Crystal & Case & Functional & Remark & EB(O 1s) − ⟨EB(O 1s, defect-free film)⟩ [eV] \\
\hline
a-InGaZnO4 cooled at a rate of 270 × 10¹² K/s & O atom (of a hydroxyl; neighbours Ga at 2.00 Å (which has 4 O), Zn at 2.04 Å (4 O), Zn at 2.10 Å (4 O); H at 0.983 Å; 0.98 Å from the defect) at interstitial H (charge +1; as a hydroxyl; nearest metals Ga at 2.4 Å, Zn at 2.4 Å, Zn at 2.6 Å, Zn at 2.9 Å and Zn at 3.2 Å) & r²SCAN ΔSCF & a learned potential made the glass; without the cell's charged background, about 0.2 eV higher per unit of positive charge & 2.02 \\